Computed values

triclinic K<sub>2</sub>O<sub>13</sub>TeV<sub>4</sub> (space group P1) / HSEsol / net magnetic moment μ: 0.00 Bohr magnetons per atom
LiBaN (space group Pca21) / r2SCAN+rVV10 / net magnetic moment μ: 0.00 Bohr magnetons per atom